Computed values

Q: What does DFT-PBEsol give for Co2InY2 in Immm, orthorhombic?
A: The bulk modulus is 98 GPa.

Q: What does SevenNet-l3i5 (machine-learned potential) give for HgMn3Te4 in Pm, monoclinic (remark: not the ground state)?
A: The bulk modulus is 34 GPa.